{"formula": "ordered Hf0.75Zr0.25O2", "sg": "P-4m2", "xc": "PBE", "formation energy [eV atom⁻¹]": -3.4}
{"formula": "PtAg3", "sg": "Pnnm", "xc": "PET-OMat-S (machine-learned potential)", "formation energy [eV atom⁻¹]": 0.0}